DFT results

DD-PBE0 on HSE06 geometries run on 4H-SiC, complex formed by a nitrogen substitutional on carbon and carbon on the silicon site, 4H polytype, charge 0, spin 1/2, on the hexagonal site of C and the quasi-cubic site of Si, about Cs symmetry, nucleus: C with 1 C at 1.57 Å and 3 Si at 1.90 to 1.95 Å, 1.57 Å from the atom with the most spin, mean of 2 alike finished: isotropic HFCC for ¹³C = -18.1 MHz, dipolar part of the ¹³C hyperfine interaction, (A∥ − A_iso)/2 = 2.20 MHz, spin-up minus spin-down electron count in the atom's Voronoi cell = 0.021 electrons
DD-PBE0 on HSE06 geometries run on C (space group Fd3̄m), substitutional nickel atom, charge -2, spin 1, about C3v symmetry, nucleus: C with 3 C at 1.48 to 1.50 Å and 1 Ni at 1.78 Å, 1.78 Å from the atom with the most spin, mean of 3 alike finished: isotropic HFCC for ¹³C = 12.6 MHz, dipolar part of the ¹³C hyperfine interaction, (A∥ − A_iso)/2 = 10.8 MHz, spin-up minus spin-down electron count in the atom's Voronoi cell = 0.162 electrons